| Crystal | Symmetry | Case | Theory | Vacuum work function [eV] |
|---|---|---|---|---|
| triclinic Cu13Ga2 | P-1 | (03-1) surface | r2SCAN | 4.8 |